Simulation summary

Mg12Zn3RhTe16 (I-43m); r2SCAN+rVV10; max. atomic moment 1.62 Bohr magnetons; saturation magnetic polarisation J$_{s}$ 0.00 T; energy by which FM order is favored over the best competing order -3 meV per magnetic atom